Computed values

trigonal MgCdCuZn3O6 (P3) / AM05 (remark: doubtful: it includes the strain energy of another functional's geometry) / mixing energy relative to MgCd2Zn3O6 and MgCu2Zn3O6 in the P31m structure: 16.89 meV/atom